Calculated properties

crystal  space group  method  result
hexagonal zirconium monoxide  -  DFT (r2SCAN)  shear modulus 127 GPa; Young's modulus 316 GPa
trigonal Be2Se3Zn  P3m1, trigonal  DD-r2SCANH with spin-orbit coupling  excess of the least direct gap over the band gap by DD-r2SCANH 0.60 eV